First-principles data

r²SCAN gives Si-site Zn (Zn$_\text{Si}$) in low cristobalite (SiO$_{2}$) (substitution level 1/8) a substitution energy of 9.65 eV.
GGA-PBEsol predicts that a neutral Al interstitial (Al$_\text{i}$) in orthorhombic GaAl$_{6}$P$_{2}$As$_{5}$ (#44) (28-atom host supercell, chemical potentials taken from the elemental phases) has a formation energy of 2.67 eV.
GGA-PBEsol predicts that In substituting for Sc in scheelite-type ScVO4 (I41/a) (1 in 4) has a substitution energy of 5.32 eV.
r²SCAN gives the (110) face of tetragonal VWFe$_{2}$ (#123) (d$_{slab}$ = 7.8 Å) a workfunction of 4.76 eV.
r2SCAN+rVV10 gives Bi substituting for Pt in Rb2PtTe2 (C2/m) (1 in 7) a M$_{tot}$ per cell of 1 μ_B and a maximum site-projected spin moment of 0.321 μ_B.
r2SCAN+rVV10 gives neutral S on the Mo site (S$_\text{Mo}$) in orthorhombic ordered W$_{0.75}$Mo$_{0.25}$S$_{0.5}$Te$_{1.5}$ (#25) (48-atom supercell) an average nearest-neighbor outward relaxation at the defect site of 0.099 Å and a max. displacement of host atoms of 0.208 Å.
r²SCAN predicts that V substituting for Ni (site 2 of 2) in ScSbNi2O6 (R3) (1 in 8) has a substitution energy of -2.24 eV.
r²SCAN gives Mg-site In (In$_\text{Mg}$) in tetragonal CaMgLaAg (#99) (substitution level 1/8) a substitution energy of -1.11 eV.
HSE06 gives Ti5Nb3C2N6 (Pm) a density of states within about 0.4 eV of the Fermi energy of 0.306 states/eV per atom.
GGA-PBEsol predicts that triclinic AgLiCdSiSeS$_{3}$ (#1) has a computed bandgap energy of 1.46 eV.
GGA-PBEsol predicts that Ta-site Ru (Ru$_\text{Ta}$) in trigonal K$_{3}$HfTa$_{2}$O$_{9}$ (#164) (substitution level 1/6) has a substitution energy of 6.07 eV.
HISS gives a two-dimensional structure of rhombohedral Ta$_{2}$BSe$_{2}$ (#166) (3 monolayers) (remark: doubtful) a workfunction of 5.48 eV.
BEEF-vdW predicts that Ag2Cu3NiSn2 (Pm) has a density of states within about 0.4 eV of the Fermi energy of 0.364 states/eV per atom.
LDA gives the (11$\bar{2}$0) face of rhombohedral SnC (#166) (d$_{slab}$ = 3.5 Å) a density of states within about 0.2 eV of the Fermi energy of 0.483 states/eV per atom.
r²SCAN gives the (100) face of tetragonal CaZn$_{2}$Si$_{2}$ (#139) (d$_{slab}$ = 6.3 Å) a workfunction of 4.13 eV.
PBEsol+D3(BJ) predicts that the (010) face of monoclinic B$_{3}$PAsSb (#8) (d$_{slab}$ = 6.8 Å) has an IP of 5.23 eV.
r²SCAN predicts that monoclinic SrV$_{2}$O$_{6}$ (#12) has a cell length a of 9.294 Å, a lattice parameter b of 3.635 Å and a unit-cell edge length c of 7.396 Å.
GGA-PBEsol gives orthorhombic Y$_{3}$Sn$_{2}$Ge$_{2}$ (#63) an average volume per atom of 23.7 Å^3/atom.
WC predicts that HoOH (F-43m) has a maximum site-projected spin moment of 3.846 μ_B.
r²SCAN predicts that Ni-site Pt (Pt$_\text{Ni}$) (site 2 of 3) in tetragonal Ni$_{8}$In$_{2}$Bi (#123) (substitution level 1/32) has a cell length a of 3.716 Å, a unit-cell edge length c of 11.07 Å, a ⟨d⟩ from the doped site to its 12 NNs of 2.665 Å and a ΔV$_{atom}$/V$_{atom}$ of 1.077 %.
HSE06 predicts that hexagonal BaGa$_{4}$O$_{7}$ (#176) has a cell length a of 5.083 Å, a unit-cell edge length c of 13.70 Å, a ρ$_{calc}$ of 5.724 g/cm3, a mean nearest-neighbour distance of 1.948 Å and an avg. distance from Ga to its 4 NNs of 1.912 Å.
rMS-RPBEl gives a (10-10) film of TaPd3 (about 14 Å thick ({10-10} on the underlying hexagonal axes), with Au for the outermost Pd) a density of states within about 0.2 eV of the Fermi energy of 0.600 states/eV per atom.
N12 predicts that neutral Ir on the Na site (Ir$_\text{Na}$) in cubic NaCaIrH$_{6}$ (#216) (72-atom supercell) has a M$_{tot}$ per cell of 2 μ_B and a maximum site-projected spin moment of 1.184 μ_B.
LDA predicts that the (100) face of orthorhombic TeSe (#19) (d$_{slab}$ = 9.5 Å) (remark: doubtful: it includes the strain energy of another functional's geometry) has a surface energy of 0.26 J/m².